First-principles data

According to Boltzmann equation in r²SCAN+U, 2H-copper scandium oxide (temperature: 300) has a mean relative phonon linewidth at 300 K (BTE, r2SCAN+U) of 1.30 % and a proportion of κ<sub>lat</sub> due to intermode phonon tunnelling at 300 K (Boltzmann transport, r²SCAN+U) of 0.84 %.